DFT results

| compound | space group | case | method | remark | ΔHf [eV/atom] | experimental value |
|---|---|---|---|---|---|---|
| TiMoCo₄Ag₂ | P-4m2 | - | OFR2 | doubtful: it includes the strain energy of another functional's geometry | 0.25 | - |
| Ni₅Cu₂Sn | I4/mmm | - | optB88-vdW | doubtful: it includes the strain energy of another functional's geometry | -0.05 | - |
| WPt2Ni2 | C2/m | - | PBEsol | - | -0.25 | - |
| cubic Laves phase NbCo₂ | - | - | RPA@r2SCAN | - | -0.09 | formation enthalpy -13.7 kcal/mol, or -0.198 eV/atom (298 K) |
| WMoN2 | R-3m | - | PBEsol | - | -0.10 | - |
| RuNi₆Cu | P4/mmm | - | PBEsol | - | 0.06 | - |
| CoPtV2Si4 | Pm | - | r2SCAN | doubtful: it relaxed to a cell whose proportions differ from the given one's by over 8% | -0.38 | - |
| Cs₄Pd₂Te₃Se | Cmc2₁ | Cm-type order, 50% pairs of dissimilar atoms | PBEsol | - | -0.84 | - |
| BaY₂S₂ | I4/mmm | - | LDA | - | -1.57 | - |
| Ge₈H₂₄N₆NiO₄ | P-1 | - | HSE06 | doubtful: it includes the strain energy of another functional's geometry | -0.06 | - |
| P₈SeS₅ | C2/m | - | vdW-DF-C09 | doubtful: it includes the strain energy of another functional's geometry | -0.06 | - |
| FeNi2S4 | C2/m | - | LDA | doubtful: it includes the strain energy of another functional's geometry | -0.60 | - |
| Ni₂Te | P6₃/mmc | - | PBEsol | - | 0.02 | - |
| Ca3Zn3Hg | Imm2 | - | HSE06 | - | -0.29 | - |
| BiSbSeTe₂ | C2 | - | r2SCAN | doubtful: it includes the strain energy of another functional's geometry | -0.12 | - |
| Ir₃Co₄Ru | Cm | - | PBEsol | - | 0.06 | - |